First-principles data

PtO2F2 (P-1) / GW (G0W0@r2SCAN) / calculated minimum direct energy gap 2.949 eV
BaSrSb2As2 (Pm) / hybrid DFT (HSE06) / calculated E<sub>gap</sub> 0.0 eV